crystal  symmetry  functional  result
CoMnB2O5  P-1, triclinic  r²SCAN+U  energy above hull 15 meV/atom; density 3.94 g/cm³
Sr2Cu2ZnO2S2  I4/mmm, tetragonal  r2SCAN  field gradient Vzz (O) 5.68 ×10²¹ V/m²; field gradient's asymmetry (O) 0.76; quadrupole coupling size (O) 3.51 MHz; highest NQR line (O) 0.968 MHz; field gradient Vzz (S) 0.45 ×10²¹ V/m²; field gradient's asymmetry (S) 0.00
BaMnBr4  I41/amd  r²SCAN+U+rVV10  Neel temperature 2.9 K; mean field temperature 3.8 K; Curie Weiss temperature -3.8 K; magnon bandwidth 0.40 meV
CaNp2Cl8  C2/m, monoclinic  r²SCAN+rVV10 shifted to the HSE06 gap  refractive index at 589 nm (at 36° from c) 1.81; refractive index at 589 nm (at 36° from a) 1.87; refractive index at 589 nm (along b) 1.96
YbMn2Si2  I4/mmm, tetragonal  r2SCAN  sizes of spin moments (with spin-orbit coupling, Mn) 3.28 μB
Ba2Pd4ZnSn3  P-4m2, tetragonal  r2SCAN  resistivity times mean free path along worst axis 32.0 ×10⁻¹⁶ Ω m²
BaCaRh2In4  Amm2  r2SCAN  quadrupole coupling size (Ca) 3.14 MHz; highest NQR line (Ca) 0.632 MHz
ZrPd2Al5  I4/mmm, tetragonal  r2SCAN  mean Bader charge (Zr) 0.86 e; mean Bader charge (Pd) -2.09 e; mean Bader charge (Al) 0.66 e